First-principles data

compound; space group; method; Lu–Cl nearest-neighbor distance [Å]; Ag–Cl nearest-neighbor distance [Å]; Rb–Cl nearest-neighbor distance [Å]
cubic rubidium silver lutetium chloride Rb2AgLuCl6; Fm-3m; r2SCAN+rVV10; 2.56; 2.67; 3.70